Mg substituting for one Al atom in the top layer of Al/Sc-terminated Al3Sc(111) was studied in BEEF-vdW on rescaled rev-vdW-DF2 geometries (remark: the same calculation in rev-vdW-DF2 missed its lab check on pure metals), where its E_sub (Mg replacing Al, solid Mg and Al as references) equals 0.40 eV and its seg. energy (ref. like site at depth 4.9 Å, negative favors this site) equals -0.20 eV.
Within BEEF-vdW on rescaled rev-vdW-DF2 geometries, substitutional Si at a site 4.1 Å below the Cu(111) surface (remark: the same calculation in rev-vdW-DF2 missed its lab check on pure metals) is found to have an E_sub (Si replacing Cu, solid Si and Cu as references) of -0.19 eV.